At the DFT-PBEsol level, orthorhombic Ti4AgCu3Al4 (Amm2, No. 38) shows a density of states within about 0.4 eV of the Fermi level of 0.833 states/eV per atom, a spin polarisation near the Fermi level of -4.51 % and a largest spin moment on one atom of 0.894 μB.

At the DFT-r2SCAN level, Mg(Pb)[0] (next to 5 Se and 1 Te) in triclinic Mg2Pb2Se3Te (P1, No. 1) (32 atoms per supercell, pure elements as reference) shows a formation energy of -1.29 eV.

According to MACE-MPA-0 (machine-learned potential), tetragonal Al2InGaN4 (I-4, No. 82) has a volume of 12.0 Å³ per atom.

According to DFT-r2SCAN, Eu(Pt)[0] in cubic EuPtSi (P2_13, No. 198) (24 atoms per supercell, pure elements as reference) has a formation energy of 4.20 eV.

According to TM, Cu(Au) in orthorhombic AuAg2 (Fddd, No. 70) (1 out of 8) has a density of states within about 0.4 eV of the Fermi level of 0.292 states/eV per atom.

At the DFT-HSE06 level, monoclinic GdSbO4 (P2/c, No. 13) shows a largest spin moment on one atom of 6.927 μB.

At the r2SCAN0 level, rhombohedral LiBiZr2O6 (R3, No. 146) shows a theoretical widest gap near the Fermi level of 5.286 eV and a theoretical gap between filled and empty levels of 5.286 eV.

According to TM, monoclinic La4Ru4AlGa (C2, No. 5) has a formation energy of -0.33 eV per atom.

At the DFT-r2SCAN level, Vac(Hg)[0] in trigonal HgZn2S2Te (P3m1, No. 156) (24 atoms per supercell, pure elements as reference) (remark: doubtful) shows a formation energy of 1.85 eV.

At the DFT-PBEsol level, the (100) tetragonal MgMnP surface (P4/nmm, No. 129) (film thickness 7.4 Å) shows a net magnetic moment of 0.56 μB per atom.

According to DFT-PBEsol, C(N) in tetragonal trimanganese dinitride (P4/mmm, No. 123) (1 out of 16) has a density of states within about 0.4 eV of the Fermi level of 0.629 states/eV per atom, a spin polarisation near the Fermi level of 0.83 %, a net spin moment of the cell of 0.143 μB and a largest spin moment on one atom of 2.482 μB.

At the r2SCAN+SOC level, the (001) orthorhombic ScPtGe surface (Pnma, No. 62) (film thickness 11.1 Å) shows a work function of 3.49 eV.